First-principles data

Cd diffusion along the Σ5 (210)[001] symmetric tilt grain boundary in fcc Cu by RPBE (remark: the same calculation in r2SCAN missed its lab check) -> vacancy-mediated migration barrier of substitutional Cd on Cu sites along [001], as an Cd–vacancy pair 1.18 eV, vacancy-mediated migration barrier of substitutional Cd on Cu sites along [1-20], as an Cd–vacancy pair 1.18 eV